Calculated properties

| Formula | Symmetry | Functional | Remark | Formation energy [eV per atom] | experimental value |
|---|---|---|---|---|---|
| ordered KI0.25Cl1.75 | P1, #1 | MS0 | doubtful: it includes the strain energy of another functional's geometry | -1.4 | - |
| ordered Ba0.5Sr0.5Ge2As2 | P2/m, #10 | optB88-vdW | - | -0.5 | - |
| NbW2Mo5 | I4/mmm, #139 | MS-PBEl | doubtful: it includes the strain energy of another functional's geometry | -0.1 | - |
| NaPt2S3 | R-3m, #166 | LDA | - | -0.7 | - |
| Hf2WAu | P4/mmm | PBEsol | - | -0.3 | - |
| CrSi2 | P4/mmm, #123 | SCAN | not the ground state; doubtful: it includes the strain energy of another functional's geometry | -0.1 | CrSi2 (C40, P6222): formation enthalpy = -24 kcal/mol |
| VGa | Cmmm, #65 | HSE06 | doubtful: it includes the strain energy of another functional's geometry | -0.3 | - |
| Na3SH | Pm-3m, #221 | SCAN+rVV10 | - | -0.9 | - |
| SrAu2Cd | R-3m, #166 | SCAN | - | -0.7 | - |
| Hf2ZnN | R-3m, #166 | mBEEF | doubtful: it includes the strain energy of another functional's geometry | -1.0 | - |
| Ti4Ta4Se3S | I4mm | r2SCAN+D3(BJ)-ATM | - | -0.9 | - |
| In4N3Sb | Pm, #6 | GAM | - | 0.5 | - |
| Ba2GaTe4 | P21/m, #11 | HSE06 | - | -1.3 | - |
| Li6AsO5I | F-43m, #216 | SevenNet-l3i5 (machine-learned potential) | - | -1.8 | - |
| TaAgCo4 | F-43m, #216 | r2SCAN | doubtful | 0.0 | - |
| ZrPtGa | P63/mmc, #194 | BEEF-vdW | - | -0.9 | - |